DFT results

bare TiN(100) versus amorphous SiO2 with 4.1 OH per nm², initial uptake of RuO4 after the inhibitor 1,2,4-triazole (100 Pa; a layer with a one-molecule gap in each cell wherever it stays), precursor at 10 Pa; transition-state theory on rev-vdW-DF2//r2SCAN+rVV10 (no better than guessing on published processes) (remark: this method missed its lab check on sticking probabilities; first steps on ideal surfaces, not a film's selectivity; one patch of a glass that a learned potential made; the limits are for a further step that takes 1 s or no time; the slab has a lower form; this approach missed its lab check on selectivity; uptake on TiN(100) may be too high); lower end of the estimated range of log10 of the TiN(100) versus SiO2 uptake-rate ratio at 150 °C 12.2; lower end of the estimated range of log10 of the TiN(100) versus SiO2 uptake-rate ratio at 250 °C 10.7; lower end of the estimated range of log10 of the TiN(100) versus SiO2 uptake-rate ratio at 350 °C 9.6; upper bound on log10(r_TiN(100)/r_SiO2) at 150 °C 24.7; upper bound on log10(r_TiN(100)/r_SiO2) at 250 °C 23.1; upper bound on log10(r_TiN(100)/r_SiO2) at 350 °C 21.9